Computed values

Calculations on MgHf<sub>4</sub>Se<sub>8</sub> (#12) with r2SCAN yield a mean Bader charge (Mg) of 1.68 e, a mean Bader charge (Hf) of 1.97 e and a mean Bader charge (Se) of -1.20 e.

With r2SCAN, we obtain for Ti<sub>2</sub>Fe<sub>3</sub>Ge<sub>2</sub> (#160) a mean Bader charge (Ti) of 1.32 e, a mean Bader charge (Fe) of -0.49 e and a mean Bader charge (Ge) of -0.59 e.

With r2SCAN, we obtain for AgHgF<sub>3</sub> (#161) a mean Bader charge (Ag) of 0.81 e, a mean Bader charge (Hg) of 1.28 e and a mean Bader charge (F) of -0.70 e.

With r2SCAN, we obtain for Ti4V9Al11 (Cmmm) a mean Bader charge (Ti) of 0.69 e, a mean Bader charge (V) of 0.19 e and a mean Bader charge (Al) of -0.41 e.

Calculations on Ti6O2N (P-31m) with r2SCAN yield a mean Bader charge (Ti) of 0.83 e, a mean Bader charge (O) of -1.50 e and a mean Bader charge (N) of -1.98 e.

With r2SCAN, we obtain for FeRh<sub>7</sub> (#225) a mean Bader charge (Fe) of 0.83 e and a mean Bader charge (Rh) of -0.12 e.

With r2SCAN, we obtain for NaLiP2O6 (C2/c) a mean Bader charge (Na) of 0.89 e, a mean Bader charge (Li) of 0.91 e, a mean Bader charge (P) of 3.87 e and a mean Bader charge (O) of -1.59 e.

With r2SCAN+rVV10, we obtain for La<sub>3</sub>SbSe<sub>6</sub> (#36) a mean Bader charge (La) of 1.86 e, a mean Bader charge (Sb) of 0.99 e and a mean Bader charge (Se) of -1.09 e.

Calculations on Sr(ClO<sub>3</sub>)<sub>2</sub> (#43) with r2SCAN yield a mean Bader charge (Sr) of 1.74 e, a mean Bader charge (Cl) of 2.24 e and a mean Bader charge (O) of -1.04 e.

Calculations on kagome Fe<sub>3</sub>Sn<sub>2</sub> with r2SCAN yield a mean Bader charge (Fe) of 0.02 e and a mean Bader charge (Sn) of -0.03 e.

Calculations on C10H10Cl6N2O2U (P-1) with r2SCAN+rVV10 yield a mean Bader charge (N) of -1.34 e, a mean Bader charge (H) of 0.23 e, a mean Bader charge (U) of 2.88 e, a mean Bader charge (C) of 0.25 e, a mean Bader charge (O) of -0.93 e and a mean Bader charge (Cl) of -0.51 e.

Calculations on YRhIrB<sub>2</sub> (#119) with r2SCAN yield a mean Bader charge (Y) of 1.83 e, a mean Bader charge (Rh) of -0.52 e, a mean Bader charge (Ir) of -0.91 e and a mean Bader charge (B) of -0.20 e.